{"compound": "unmodified iridium (111)", "system": "ordered monolayer of the carboxylic acid C5H10O2 (R-COOH → RCOO* + ½ H2, R = butyl)", "method": "r²SCAN+rVV10 on rev-vdW-DF2 geometries", "remark": "this kind of calculation missed its lab check", "surface density that minimises the energy per adsorbed molecule (3.93, 4.49 and 5.24 compared) [molecules/nm²]": 4.49}
{"compound": "wurtzite gallium nitride", "system": "complex formed by Mn on the Ga site and F on the N site, charge +1, spin 5/2, about Cs symmetry, nucleus: Ga with 4 N at 1.92 to 1.96 Å, 3.08 Å from the atom with the most spin, mean of 2 alike", "method": "DD-PBE0 on HSE06 geometries", "net spin within the atom's Voronoi cell [electrons]": 0.009}
{"compound": "In2O3 in the amorphous state", "system": "In atom (bonded to 6 O; 3.94 Å from the defect) at an O vacancy (charge 0; the missing O was bonded to 3 In; nearest metals In at 1.8 Å, In at 2.0 Å, In at 2.6 Å, In at 3.5 Å and In at 3.8 Å)", "method": "r2SCAN meta-GGA", "remark": "not checked against measurements; a learned potential made the glass; the structure isn't a minimum in HSE06; with the core hole its sign may differ", "initial-state In 1s core-level binding energy shift relative to the In average in the defect-free film [eV]": -0.49, "In 1s BE shift (initial state only, same atom, defective minus pristine) [eV]": 0.14}
{"compound": "Y-substituted rutile TiO2 with interstitial lithium (16-f.u. supercell, 1 Y_Ti, 1 Li_i)", "system": "relaxed to zero stress, lowest-energy configuration sampled, SG P1", "method": "r²SCAN+rVV10", "remark": "not checked against measurements; the rutile cell can't hold a distortion that may lower it", "O-projected weight of the valence band edge": 0.98, "fractional contribution of titanium to the conduction band edge": 0.93, "fractional contribution of oxygen to the conduction band edge": 0.07}
{"compound": "Pt(111) (clean surface)", "system": "surface Pt atom (bonded to 9 Pt, and to Cl of the adsorbate; level with the adsorbate-free surface's top heavy atom) beside reacted SiHCl3 (split into Cl3Si (on Pt) and H (on Pt)), areal coverage of 0.94 per square nanometer", "method": "RPBE ΔSCF on r²SCAN+rVV10 geometries", "remark": "its lab check passed, but had no case like this; other products may be lower", "Pt 4f7/2 core-level binding energy relative to EF (calibrated against one experimental peak) [eV]": 70.84, "Pt 4f7/2 core-level shift with respect to the substrate line [eV]": -0.22}
{"compound": "diamond cubic silicon", "system": "complex formed by Se on a lattice site and Ge on a lattice site, charge +1, spin 1/2, about C3v symmetry, nucleus: Se with 3 Si at 2.49 to 2.51 Å and 1 Ge at 2.66 Å, part of the defect, 2.66 Å from the atom with the most spin", "method": "PBEsol on HSE06 geometries", "remark": "probably depends on the cell's size", "net spin within the atom's Voronoi cell [electrons]": 0.039}
{"compound": "H-occupied O vacancy in amorphous In-Y oxide with In:Y = 5:1", "system": "5 sampled electron trap sites, EF at the CBM", "method": "HSE06 (relaxed in HSE06)", "remark": "a learned potential made the glass; not checked against measurements", "proportion of sites with a stable charge of +1 [%]": 100}
{"compound": "NH2 on the (0001) face of β-Si3N4 carrying 6.0 Si–H and 6.0 NH per square nanometre", "system": "0.67 intact molecules per nm²", "method": "r²SCAN+rVV10", "remark": "at best metastable, as a reacted form is lower in r2SCAN+rVV10", "d_min(H···N) for N-H···N hydrogen bonds donated by the surface [Å]": 2.34, "largest change in N-H bond length on adsorption [Å]": 0.001}